Simulation summary

| Compound | System | Theory | Remark | Ea of the reverse step, with the products adsorbed apart as the reference [eV] |
|---|---|---|---|---|
| Si2H6* → 2 SiH3* on Cl-precovered Rh(111) (4.0 Cl/nm²) | A = 1.01 nm² | optB88-vdW//rev-vdW-DF2 | the same calculation in rev-vdW-DF2 missed its lab check on clean surfaces' barriers; an adsorbed state may be short-lived; the path may rise further; only an estimate, as no saddle converged; further bonds break past the saddle | 2.89 |